* elementary reaction MoO2Br2(ads) + SiH3(ads) → MoO2Br(ads) + SiH3Br(ads) on Mo/Si-terminated tetr-MoSi2(110): RPBE//rev-vdW-DF2 (remark: close to its periodic image, so may depend on the cell's size) activation barrier from reactants adsorbed at infinite separation 0.59 eV
* HI* + O* → OH* + I* on the mixed silicon–titanium-terminated (0001) surface of Ti5Si3: r2SCAN+rVV10//rev-vdW-DF2 (remark: the same calculation in rev-vdW-DF2 missed its lab check; run without spin, with rev-vdW-DF2's change with spin added; the program warned about an electronic state; an adsorbed atom has sunk below the surface; the barrier may be far too high, as the path may not begin at the reactant's lowest pose) activation barrier from reactants adsorbed at infinite separation 0.69 eV
* reaction of adsorbed cyclo[CCH(O)CH2CH2CHCHCH2CH2] with adsorbed O to adsorbed cyclo[CCH(O)CH2CH2CCHCH2CH2] and OH on Rh(100): r2SCAN+rVV10//rev-vdW-DF2 (remark: the same calculation in rev-vdW-DF2 missed its lab check) activation barrier from reactants adsorbed at infinite separation 1.18 eV
* surface reaction TiBr4* + SiI3* → TiBr3* + SiBrI3* on the Si-terminated C49-TiSi2(021) surface (axes a < c < b): r2SCAN+rVV10//rev-vdW-DF2 (remark: the same calculation in rev-vdW-DF2 missed its lab check; an adsorbed state has a lower form, perhaps behind a barrier; the surface itself rearranges; an adsorbate has partly split; close to its periodic image, so may depend on the cell's size; only an estimate, as no saddle converged; further bonds break past the saddle) activation barrier from reactants adsorbed at infinite separation 0.78 eV
* the reaction Zr(MeCp)2* + H* → Zr(MeCp)* + MeCpH* on Si-terminated ZrSi2(021) (axes c < a < b), MeCpH: 1-methylcyclopentadiene: r2SCAN+rVV10//rev-vdW-DF2 (remark: the same calculation in rev-vdW-DF2 missed its lab check; the saddle is only one stage's, and another may be higher; DFT didn't follow the whole path) activation barrier from reactants adsorbed at infinite separation 2.30 eV
* ZrBr4* + AlI3* → AlBrI3* + ZrBr3* on the Al-terminated D023 ZrAl3(110) surface: rev-vdW-DF2 (remark: this method missed its lab check; further bonds break past the saddle) activation barrier from reactants adsorbed at infinite separation 1.59 eV
* Si3H8* + Cl* → SiH3SiH2SiH2* + HCl* step on Si-terminated NiSi2(111) bearing a Cl precoverage of 8.7 atoms per nm², 1.15 nm² surface supercell: rev-vdW-DF2 (remark: this method missed its lab check on clean surfaces' barriers; the surface itself rearranges; the layer rearranges into a higher form than its reference, and a lower one may exist; the barrier may be too high, as the path starts above the reactants' lowest state; only an estimate, as no saddle converged) activation barrier from reactants adsorbed at infinite separation 2.43 eV, reverse barrier referenced to the products adsorbed separately 1.79 eV
* reaction NiCl2* + H* → NiCl* + HCl* on Ni-terminated δ-Ni2Si(100) (axes b < a < c) precovered with 11.5 H per nm², 1.05 nm² surface supercell: rev-vdW-DF2 (remark: this method missed its lab check on clean surfaces' barriers; the layer rearranges into a higher form than its reference, and a lower one may exist; the path's real top is probably higher; only an estimate, as no saddle converged) activation barrier from reactants adsorbed at infinite separation 0.44 eV, E_TS(covered) − E_TS(clean), both relative to the gas phase 0.89 eV
* the reaction Ir(CH2CHCH2)2* + H* → Ir(CH2CHCH2)* + CH3CHCH2* on Ir(100): rev-vdW-DF2 (remark: this method missed its lab check; only an estimate, as no saddle converged) activation barrier from reactants adsorbed at infinite separation 1.37 eV
* reaction between surface-bound Ta(CH3)2(NH)Cl2 and one hydrogen adatom to give Ta(CH3)(NH)Cl2 and CH4, both adsorbed, on the N-terminated (10-11) face of epsilon-phase TaN: rev-vdW-DF2 (remark: this method missed its lab check; a lower path, on which other bonds change too, may exist; the barrier may be far too high, as the path may not begin at the reactant's lowest pose) activation barrier from reactants adsorbed at infinite separation 2.05 eV
* the reaction Al(CH3)3* + MoF5* → Al(CH3)3F* + MoF4* on Mo(110): optB88-vdW//rev-vdW-DF2 (remark: the same calculation in rev-vdW-DF2 missed its lab check; only an estimate, as no saddle converged; further bonds break past the saddle) activation barrier from reactants adsorbed at infinite separation 0.72 eV
* reaction HF* + O* → OH* + F* on Al/Cu-terminated η2-CuAl(001) (axes b < c < a): rev-vdW-DF2 (remark: this method missed its lab check) activation barrier from reactants adsorbed at infinite separation 0.08 eV
* Hf(NH2)Cl* + H* → Hf(NH2)* + HCl* on HfN(100) (Hf/N termination): r2SCAN+rVV10//rev-vdW-DF2 (remark: the same calculation in rev-vdW-DF2 missed its lab check; the saddle is only one stage's, and another may be higher; freeing the products takes more than this barrier; DFT didn't follow the whole path; a reactant or product has no intact minimum) activation barrier from reactants adsorbed at infinite separation 4.07 eV
* the reaction Ru(EtCp)2* + O* → Ru(cyclo[C(CH2CH3)CCHCHCH])(EtCp)* + OH* on Ru(10-15) precovered with 5.9 O per nm², 1.69 nm² cell: r2SCAN+rVV10//rev-vdW-DF2 (remark: the same calculation in rev-vdW-DF2 missed its lab check on clean surfaces' barriers; the layer rearranges into a higher form than its reference, and a lower one may exist; an adsorbate's ring lies on the surface, and has nearly left its metal; an adsorbed state may be short-lived; the search may have missed a lower arrangement of the layer) activation barrier from reactants adsorbed at infinite separation 1.48 eV
* reaction WH2Cp2* + H* → WH2(Cp)* + CpH* on W(110): optB88-vdW//rev-vdW-DF2 (remark: the same calculation in rev-vdW-DF2 missed its lab check; an adsorbate's ring lies on the surface, and has nearly left its metal; the saddle is only one stage's, and another may be higher; the barrier may be far too high, as the path may not begin at the reactant's lowest pose; DFT didn't follow the whole path) activation barrier from reactants adsorbed at infinite separation 1.26 eV
* the reaction Sc(Me-amd)Cp2* + H* → Sc(Me-amd)(Cp)* + CpH* on Sc/Si-terminated ScSi(010) (axes c < a < b), Me-amd: N,N'-dimethylacetamidinate: RPBE//rev-vdW-DF2 (remark: an adsorbate's ring lies on the surface, and has nearly left its metal; the path may rise further; only an estimate, as no saddle converged) activation barrier from reactants adsorbed at infinite separation 2.31 eV